Simulation summary

optB88-vdW//rev-vdW-DF2 predicts that *CCHCHCHC(C)CHC → *CCHC(C)CHCHCC + *H over Ru(0001) (remark: not checked against measurements) has a ΔE_r (each adsorbed species calculated separately) of 0.43 eV.
rev-vdW-DF2//r²SCAN+rVV10 predicts that the reaction C4H10O3P* + H2O → BuPO3H2 + OH* at a full inhibitor layer of butylphosphonic acid (bound by BuPO3H2 → PC4H10O3* + ½ H2; 5.9 per nm²) on bare Mo(110) (1.54 nm² cell) (remark: r2SCAN+rVV10 missed its lab check on layers' densities and losses) has a reaction energy to the adsorbed products, relative to the separated reactants of 0.59 eV, a ΔE_rxn (separated reactants → separated products) of 0.45 eV, an overall energy change from isolated reactants to isolated products (with annealing of the surface) of 0.15 eV and a gaseous product desorption energy of -0.14 eV.